Simulation summary

* α-Al2O3, substitutional N impurity at the O site paired with a substitutional Ca impurity at the Al site, charge -1, spin 1/2, about C1 symmetry, nucleus: Al with 5 O at 1.87 to 1.99 Å and 1 N at 1.90 Å, 1.9 Å from the atom with the most spin: HSE06 (remark: the isotropic part lacks core polarization) a_iso(²⁷Al) -29.5 MHz, ²⁷Al anisotropic hyperfine constant b (A∥ = a + 2b) 1.16 MHz
* wurtzite AlN [P63mc], Ga on Al's site next to a vacancy of Al, charge 0, spin 3/2, about Cs symmetry, nucleus: Al with 4 N at 1.86 to 1.89 Å, 1.86 Å from the atom with the most spin, mean of 2 alike, the higher in isotropic coupling's size of 2 such: DD-PBE0 on HSE06 geometries (remark: the isotropic part lacks core polarization) a_iso(²⁷Al) -8.53 MHz, ²⁷Al anisotropic hyperfine constant b (A∥ = a + 2b) 0.39 MHz
* ordered Hf0.5Zr0.5O2 [Pc], substitutional Ti impurity at the Hf site paired with a substitutional Al impurity at the Zr site, polar orthorhombic phase, Hf and Zr in alternate (001) planes, charge 0, spin 1/2, about C1 symmetry, nucleus: Al with 6 O at 1.92 to 1.98 Å, part of the defect, 1.97 Å from the atom with the most spin: HSE06 (remark: a lower, rearranged state exists; the isotropic part lacks core polarization) a_iso(²⁷Al) -23.1 MHz, ²⁷Al anisotropic hyperfine constant b (A∥ = a + 2b) 0.97 MHz
* monoclinic HfO2 [P21/c], Li at an interstitial site paired with a substitutional Al impurity at the Hf site, charge +1, spin 1/2, about C1 symmetry, nucleus: Al with 5 O at 1.82 to 1.95 Å and 1 Li at 2.41 Å, part of the defect, 1.9 Å from the atom with the most spin: HSE06 (remark: the isotropic part lacks core polarization) a_iso(²⁷Al) -12.0 MHz, ²⁷Al anisotropic hyperfine constant b (A∥ = a + 2b) 0.75 MHz
* rutile SnO2, substitutional Ta impurity at the Sn site paired with a substitutional Al impurity at the Sn site, charge +1, spin 1/2, about Cs symmetry, nucleus: Al with 6 O at 1.91 to 2.11 Å, part of the defect, 2.03 Å from the atom with the most spin: r2SCAN on HSE06 geometries (remark: the isotropic part lacks core polarization) a_iso(²⁷Al) -17.0 MHz, ²⁷Al anisotropic hyperfine constant b (A∥ = a + 2b) 0.64 MHz
* m-ZrO2, substitutional F impurity at the O site paired with a substitutional Al impurity at the Zr site, charge +1, spin 1/2, on the O site with 3 Zr at a mean 2.09 Å, about C1 symmetry, nucleus: Al with 5 O at 1.85 to 1.98 Å, part of the defect, 2.93 Å from the atom with the most spin: PBEsol on HSE06 geometries (remark: a lower, rearranged state exists; the isotropic part lacks core polarization) a_iso(²⁷Al) -3.18 MHz, ²⁷Al anisotropic hyperfine constant b (A∥ = a + 2b) 0.42 MHz